Al1 As1 Ga1 N1 (space group Pmm2), under uniaxial strain of +0.75% in the [100] direction
functional: PW91
remark: doubtful
density of states within about 0.2 eV of the Fermi level: 0.113 states/eV per atom

Nb4 W3 (space group R$\bar{3}$m), with the lattice vectors of W$_3$Mo$_4$
functional: DFT-PBEsol
density of states within about 0.2 eV of the Fermi level: 0.922 states/eV per atom

Sb2 Ta3 Zr3 (space group Pmm2)
functional: revPBE
density of states within about 0.2 eV of the Fermi level: 1.176 states/eV per atom

Al2 Cu1 Ni1 (space group P4/mmm)
functional: PBE+D2
density of states within about 0.2 eV of the Fermi level: 0.228 states/eV per atom
mean Fermi velocity: 9.225 10⁵ m/s

I2 P2 Ti1 W1 (space group P$\bar{6}$m2)
functional: DFT-PBE
density of states within about 0.2 eV of the Fermi level: 1.338 states/eV per atom

Li3In (space group Fm-3m), +3% uniaxial strain along [110]
functional: revPBE
density of states within about 0.2 eV of the Fermi level: 0.404 states/eV per atom
mean Fermi velocity: 8.380 10⁵ m/s

AuSb2 (space group Fm-3m)
functional: DFT (r2SCAN)
density of states within about 0.2 eV of the Fermi level: 0.338 states/eV per atom
mean Fermi velocity: 11.25 10⁵ m/s

S2 Sn1 Zn1 (space group P4mm), with the lattice vectors of CdSnS$_2$
functional: optB86b-vdW
density of states within about 0.2 eV of the Fermi level: 0.235 states/eV per atom
mean Fermi velocity: 3.842 10⁵ m/s

Bi1 Sb1 Te3 (space group C2/m)
functional: r2SCAN+D3(BJ)
remark: doubtful
density of states within about 0.2 eV of the Fermi level: 0.034 states/eV per atom

Ag1 Al3 (space group Cmmm)
functional: DFT-PBE
density of states within about 0.2 eV of the Fermi level: 0.341 states/eV per atom
mean Fermi velocity: 10.54 10⁵ m/s

N1 W1 (space group P6$_3$mc)
functional: DFT (LDA)
density of states within about 0.2 eV of the Fermi level: 0.696 states/eV per atom
mean Fermi velocity: 3.912 10⁵ m/s

1T-NbTe2 (space group P-3m1), +3% biaxial strain in the (0001) plane, other dimensions held
functional: DFT (LDA)
density of states within about 0.2 eV of the Fermi level: 0.699 states/eV per atom
mean Fermi velocity: 4.141 10⁵ m/s